Calculated properties

1. F + Tc system (two neutral atoms in free space), classical trajectories on the repulsive branch of the lowest potential curve found, at the stated c.m. energy: scalar-relativistic Hartree-Fock (remark: not checked against measurements) σMT(E = 100 eV) 2.72 Å², σMT(E = 300 eV) 1.64 Å², σMT(E = 1000 eV) 0.856 Å², σMT(E = 3000 eV) 0.394 Å²
2. the aqueous cleavage of the Si-N bond of Si(NH2)3-NHSiH3 (a cluster model of silicon nitride) by HO2⁻ (keeping its O-O bond), 3 further explicit waters, etchant at 1 mol/L, associative path: LC-ωPBE-D3(BJ)/SMD//B3LYP-D4 (remark: this method missed its lab check; in ωB97M-V/SMD it lies below a neighboring minimum, so is no barrier from that side) Gibbs free energy of TS3 (Si-N bond cleavage and H transfer) relative to the separated reactants at 25 °C 44.9 kJ mol⁻¹
3. Σ21 (4-21)[11-2] symmetric tilt grain boundary in bcc Nb: PBEsol + Landauer transport (remark: the same calculation in r2SCAN missed its lab check) areal resistance 0.555 fΩ m², mean electron reflection probability 51.5 %, areal Landauer conductance 0.9281 ×10¹⁵ S/m²
4. a-InGaZnO4 (low density, 5.24 g/cc), O atom (bonded to 1 In, 1 Ga and 1 Zn at 1.85 to 2.11 Å), melt-quench model no. 5, without defects: r²SCAN (remark: such values missed their lab check; a learned potential made the glass) nuclear quadrupole coupling constant C_Q of ¹⁷O 5.60 MHz, ηQ 0.50
5. reaction Ir(MeCp)(cod)(g) + 14 (CH3)2NNH2(g) → Ir(s) + 14 CH3NCH2(g) + 14 HCN(g) + 47/2 H2(g), cod: 1,5-cyclooctadiene: ωB97M(2) with measured sublimation enthalpies (remark: the same calculation in ωB97M-V missed its lab check) enthalpy change of the reaction at 298 K 19.29 eV
6. amorphous InGaZnO_x (In/Ga/Zn molar ratio 1/1/4), Zn atom (bonded to 3 O and 1 H; to 4 O without the defect; 1.74 Å from the defect) at an O vacancy holding one H (charge +1; as H on metal; the missing O was bonded to 1 Ga and 2 Zn; nearest metals Zn at 1.9 Å, Ga at 1.9 Å, Zn at 2.3 Å, Zn at 3.5 Å and In at 3.6 Å): HSE06 on r2SCAN geometries (remark: such values missed their lab check; a learned potential made the glass) ⁶⁷Zn NQCC (C_Q) 12.9 MHz
7. AlHI2 adsorbed on Al/Rh-terminated RhAl(110): rev-vdW-DF2 (remark: a bond is so stretched that an adsorbate may be little more than its pieces; some starts fell apart, so it may be short-lived) ZPE change on adsorption 0.01 eV, q_Bader(ads) 0.44 e, work function change upon adsorption at one adsorbate per 1.01 nm² -0.23 eV, highest harmonic vibrational frequency of the adsorbate 1885 cm⁻¹
8. amorphous indium zinc oxide with an atomic In:Zn ratio of 1:2, O atom (bonded to 1 In and 3 Zn; 2.93 Å from the defect) (the lower in coupling of 2 such) at an O vacancy holding one H (charge -1; as H on metal; the missing O was bonded to 1 In and 3 Zn; nearest metals In at 1.9 Å, Zn at 1.9 Å, Zn at 2.3 Å, Zn at 2.4 Å and Zn at 3.6 Å): r²SCAN (remark: such values missed their lab check; a learned potential made the glass; it may ionize in a larger cell; metals trap two of the electrons, and in HSE06 such forms are almost never as stable as charge +1) nuclear quadrupole coupling constant C_Q of ¹⁷O -2.53 MHz, ηQ 0.62
9. β-Ga2O3 (C2/m), Fe on Ga's site, on the Ga site with 6 O neighbours at a mean 2.00 Å, net spin 5 μB at charge 0 and 4 μB at charge -1: r²SCAN (remark: one charge would lose its carrier to a band; this level is far from its measurements; from an extrapolated curve; such barriers missed their lab check, and real ones can be far lower) Marcus barrier height for electron trapping at the defect with charge 0 0.25 eV
10. elementary step *OH → *H + *O on Rh(211): rev-vdW-DF2 (remark: not checked against measurements) ΔE_rxn (species adsorbed separately) 0.11 eV
11. gaseous ReI5: PBE0-D3(BJ) energy of the broken-symmetry singlet relative to the triplet 27.7 kJ mol⁻¹
12. 4H-silicon carbide (P63mc, No. 186), vacancy-germanium pair (V_C–Ge_Si), 4H polytype, charge +1, spin 1/2, on the hexagonal site of Si and the quasi-cubic site of C, about Cs symmetry, nucleus: C with 4 Si at 1.85 to 1.91 Å, 3.74 Å from the atom with the most spin, mean of 2 alike: HSE06 ¹³C hyperfine A-tensor eigenvalue closest to zero 14.8 MHz, intermediate-magnitude principal value of the ¹³C hyperfine tensor 15.0 MHz, ¹³C hyperfine principal value Azz (largest in magnitude) 22.5 MHz, core-polarization contribution to the ¹³C isotropic hyperfine coupling constant -2.14 MHz
13. gaseous HOI⁺, doublet, cation of: hypoiodous acid: ωB97X-D3(BJ) zero-point vibrational energy (ZPVE) 0.344 eV
14. pristine Co(0001), C atom (in CH3Ga; bonded to 3 H and Ga) of reacted GaMe3 (split into CH3Ga (on Co) and 2 × CH3 (on Co)), surface concentration Γ = 1.19 nm⁻²: r2SCAN on r2SCAN+rVV10 geometries (remark: other products may be lower; the hole is probably overscreened in this small cell) Bader charge of C with the core hole (hole charge included) -1.18 e, ΔN_Bader of the adsorbate (core-hole state minus ground state, overestimates charge transfer) 0.89
15. Mo((CH3)3CN)2(CH3NCH2)(N(CH3)2) adsorbed on Si-terminated Mo5Si3(110): RPBE//rev-vdW-DF2 (remark: the same calculation in rev-vdW-DF2 missed its lab check) formation energy (reference phases: Mo(s), CH4(g), NH3(g), H2(g)) 14.94 eV
16. gas-phase reaction C6H5NH2 + SiCl(OSiH3)3 → HCl + Si(OSiH3)3(NHC6H5), second reactant: a molecular model of a chloride; surface modeled: silica: r2SCAN-D4//ωB97X-D3(BJ) (remark: not checked against measurements) heat of reaction ΔH at 298 K 24.1 kJ mol⁻¹